r²SCAN+rVV10 run on Pb2CuCl6 (P21/c) finished: net magnetization = 0.11 μB/atom